Computed values

| crystal | symmetry | theory | result |
|---|---|---|---|
| cubic MgTiAuAg | F-43m | DFT (r2SCAN) | electron-phonon resistivity at 300 K 30.2 micro-ohm cm |
| monoclinic Cd3Zn3O2Te4 | Cm | MACE-MPA-0 (machine-learned potential) | lowest zone-centre optic mode frequency (negative when imaginary) 21.03 cm⁻¹ |